SiBCN glass (H atomic fraction 8%, model stoichiometry Si$_{28}$B$_{24}$N$_{54}$C$_8$H$_{10}$), reaction Si-C + CH3OH → Si-OCH3 + H-C of one molecule with one Si-C bond, single bond of length 1.82 Å chosen for a low saddle-point energy, nearest neighbours 3 N and 1 C for the attacked Si, 1 B and 2 Si for the leaving C, angles to the bond at the latter 106° and 133° / transition-state theory on r2SCAN+rVV10 (remark: not checked against measurements; the glass is a bond-switching model; other bonds change too; the attacked bond doesn't fully break; no tunnelling or back reaction) / log₁₀ A (pre-exponential factor A in s⁻¹, with zero-point correction, 25 °C) 14.2 / log₁₀ A (pre-exponential factor A in s⁻¹, with zero-point correction, 400 °C) 13.0 / log₁₀ A (pre-exponential factor A in s⁻¹, with zero-point correction, 900 °C) 12.6
Si$_{30}$C$_{10}$O$_{55}$H$_{30}$ model of organosilicate glass (SiCOH) with a methyl-to-silicon ratio of 1:3, reaction Si-O + CH3OH → Si-OCH3 + H-O of one molecule with one Si-O bond, single typical site: bond length 1.6 Å, Si under attack with 4 O neighbors, departing O with 2 Si neighbors and a bond angle of 147° / transition-state theory on r2SCAN+rVV10 (remark: not checked against measurements; the glass is a bond-switching model; leaves out any barrier to the bond's final parting; no tunnelling or back reaction) / log₁₀ A (pre-exponential factor A in s⁻¹, with zero-point correction, 900 °C) 12.4
borophosphosilicate glass with a 3:2:14 molar ratio of boron to phosphorus to silicon (model composition Si$_{28}$B$_6$P$_4$O$_{75}$), reaction Si-O + CH3OH → Si-OCH3 + H-O of one molecule with one Si-O bond, one site selected for a low-lying product, d(Si–O) = 1.64 Å, ∠Si–O–P = 137°, attacked Si with 4 O neighbors, leaving O with 1 P and 1 Si / transition-state theory on r2SCAN+rVV10 (remark: not checked against measurements; the glass is a bond-switching model; no tunnelling or back reaction) / log₁₀ A (pre-exponential factor A in s⁻¹, with zero-point correction, 25 °C) 12.0 / log10 of the rate constant in s⁻¹ from the pre-reaction complex at 400 °C 1.8 / log10 per-bond rate (s⁻¹, equilibrated with 1 bar of gas, 400 °C) -1.6 / log₁₀ A (pre-exponential factor A in s⁻¹, with zero-point correction, 400 °C) 11.5 / log10 of the rate constant in s⁻¹ from the pre-reaction complex at 900 °C 5.7 / log10 per-bond rate (s⁻¹, equilibrated with 1 bar of gas, 900 °C) 0.8
La$_2$O$_3$ glass, reaction La-O + H2 → La-H + H-O of one molecule with one La-O bond, a single bond of length 2.44 Å selected for low TS energy, target La bound to 6 O, departing O bound to 4 La at 90°, 119° and 137° from the bond / transition-state theory on r2SCAN+rVV10 (remark: not checked against measurements; a learned potential made the glass; the attacked bond doesn't fully break; no tunnelling or back reaction) / log₁₀ A (pre-exponential factor A in s⁻¹, with zero-point correction, 25 °C) 13.8 / log₁₀ A (pre-exponential factor A in s⁻¹, with zero-point correction, 400 °C) 13.3 / log₁₀ A (pre-exponential factor A in s⁻¹, with zero-point correction, 900 °C) 13.1
Si$_{36}$O$_{75}$H$_6$ model of amorphous SiO$_2$ with a 1:6 OH-to-Si ratio, reaction Si-OH + H2S → Si-SH + H2O of one molecule with one Si-OH bond, at one 1.61 Å bond selected for a low transition-state energy, attacked Si coordinated by 4 O, leaving O by 1 H and 1 Si, Si–O–H angle 119° / transition-state theory on r2SCAN+rVV10 (remark: not checked against measurements; the glass is a bond-switching model; the highest of 2 saddles; no tunnelling or back reaction) / log₁₀ A (pre-exponential factor A in s⁻¹, with zero-point correction, 25 °C) 11.0 / log10 of the rate constant in s⁻¹ from the pre-reaction complex at 400 °C -2.2 / log10 per-bond rate (s⁻¹, equilibrated with 1 bar of gas, 400 °C) -4.8 / log₁₀ A (pre-exponential factor A in s⁻¹, with zero-point correction, 400 °C) 10.6 / log10 of the rate constant in s⁻¹ from the pre-reaction complex at 900 °C 3.1 / log10 per-bond rate (s⁻¹, equilibrated with 1 bar of gas, 900 °C) -0.5
GeS$_2$ glass, reaction S-S + HCl → S-Cl + H-S of one molecule with one S-S bond, at one 2.06 Å bond picked for a low transition state, with the attacked S bonded to 1 S and 1 Ge, and the leaving S to 2 S at an angle of 107° to the bond / transition-state theory on r2SCAN+rVV10 (remark: not checked against measurements; a learned potential made the glass; the highest of 3 saddles; a higher saddle may lie on the way; no tunnelling or back reaction) / log₁₀ A (pre-exponential factor A in s⁻¹, with zero-point correction, 900 °C) 12.0
non-crystalline SiC hydrogenated to 42 at.% H (cell formula Si$_{40}$C$_{44}$H$_{60}$), reaction Si-C + H2S → Si-SH + H-C of one molecule with one Si-C bond, at a representative 1.9 Å Si–C bond, with the attacked Si coordinated by 4 C, and the leaving C by 2 H and 2 Si at 106°, 108° and 109° to that bond / transition-state theory on r2SCAN+rVV10 (remark: not checked against measurements; the glass is a bond-switching model; other bonds change too; the highest of 2 saddles; rough, as the saddle's unstable mode wasn't resolved; no tunnelling or back reaction) / log₁₀ A (pre-exponential factor A in s⁻¹, with zero-point correction, 25 °C) 12.1 / log10 of the rate constant in s⁻¹ from the pre-reaction complex at 400 °C -10.5 / log10 per-bond rate (s⁻¹, equilibrated with 1 bar of gas, 400 °C) -22.9 / log₁₀ A (pre-exponential factor A in s⁻¹, with zero-point correction, 400 °C) 12.4 / log10 of the rate constant in s⁻¹ from the pre-reaction complex at 900 °C -0.6 / log10 per-bond rate (s⁻¹, equilibrated with 1 bar of gas, 900 °C) -11.1
As$_2$Se$_3$ glass, reaction As-As + H2 → As-H + H-As of one molecule with one As-As bond, one selected 2.54 Å bond with a low TS, the attacked As bonded to 2 Se and 1 As, the leaving As bonded to 2 Se and 1 As at 84° and 99° to the bond / transition-state theory on r2SCAN+rVV10 (remark: not checked against measurements; a learned potential made the glass; other bonds change too; rough, as the saddle's unstable mode wasn't resolved; the gap nearly closes, so one determinant may be unreliable; no tunnelling or back reaction) / log₁₀ A (pre-exponential factor A in s⁻¹, with zero-point correction, 900 °C) 11.8
CaMgSi$_2$O$_6$ glass, reaction Ca-O + HF → Ca-F + H-O of one molecule with one Ca-O bond, one representative bond (d = 2.36 Å), attacked Ca with 6 O neighbours, leaving O with 1 Si, 1 Mg and 1 Ca neighbours at 104° and 129° to the bond / transition-state theory on r2SCAN+rVV10 (remark: not checked against measurements; a learned potential made the glass; other bonds change too; rough, as the saddle's unstable mode wasn't resolved; the attacked bond doesn't fully break; no tunnelling or back reaction) / log₁₀ A (pre-exponential factor A in s⁻¹, with zero-point correction, 25 °C) 11.8 / log₁₀ A (pre-exponential factor A in s⁻¹, with zero-point correction, 400 °C) 12.3 / log₁₀ A (pre-exponential factor A in s⁻¹, with zero-point correction, 900 °C) 12.5
Nb$_2$O$_5$ glass, reaction Nb-O + H2S → Nb-SH + H-O of one molecule with one Nb-O bond, single typical site: bond length 2.01 Å, Nb under attack with 5 O neighbors, departing O with 2 Nb neighbors and a bond angle of 141° / transition-state theory on r2SCAN+rVV10 (remark: not checked against measurements; a learned potential made the glass; other bonds change too; includes the molecule's move from another atom, where it may react more easily; the attacked bond doesn't fully break; no tunnelling or back reaction) / log₁₀ A (pre-exponential factor A in s⁻¹, with zero-point correction, 25 °C) 14.1 / log₁₀ A (pre-exponential factor A in s⁻¹, with zero-point correction, 400 °C) 13.4 / log₁₀ A (pre-exponential factor A in s⁻¹, with zero-point correction, 900 °C) 13.2
GeSe$_2$ glass, reaction Ge-Se + HF → Ge-F + H-Se of one molecule with one Ge-Se bond, site selected for a low-lying product state, Ge–Se distance 2.4 Å, first shell of 4 Se for the attacked Ge and 2 Ge for the leaving Se, Ge–Se–Ge = 79° / transition-state theory on r2SCAN+rVV10 (remark: not checked against measurements; a learned potential made the glass; the highest of 2 saddles; no tunnelling or back reaction) / log₁₀ A (pre-exponential factor A in s⁻¹, with zero-point correction, 25 °C) 13.8 / log10 of the rate constant in s⁻¹ from the pre-reaction complex at 400 °C 3.9 / log10 per-bond rate (s⁻¹, equilibrated with 1 bar of gas, 400 °C) 0.5 / log₁₀ A (pre-exponential factor A in s⁻¹, with zero-point correction, 400 °C) 12.7 / log10 of the rate constant in s⁻¹ from the pre-reaction complex at 900 °C 7.3 / log10 per-bond rate (s⁻¹, equilibrated with 1 bar of gas, 900 °C) 3.0
amorphous GeSe, reaction Ge-Ge + H2S → Ge-SH + H-Ge of one molecule with one Ge-Ge bond, at one 2.6 Å bond picked for a low transition state, with the attacked Ge bonded to 2 Se and 1 Ge, and the leaving Ge to 2 Se and 2 Ge at angles of 103°, 110° and 127° to the bond / transition-state theory on r2SCAN+rVV10 (remark: not checked against measurements; a learned potential made the glass; other bonds change too; no tunnelling or back reaction) / log₁₀ A (pre-exponential factor A in s⁻¹, with zero-point correction, 25 °C) 14.0 / log10 of the rate constant in s⁻¹ from the pre-reaction complex at 400 °C 9.3 / log₁₀ A (pre-exponential factor A in s⁻¹, with zero-point correction, 400 °C) 13.1 / log10 of the rate constant in s⁻¹ from the pre-reaction complex at 900 °C 10.7 / log₁₀ A (pre-exponential factor A in s⁻¹, with zero-point correction, 900 °C) 12.9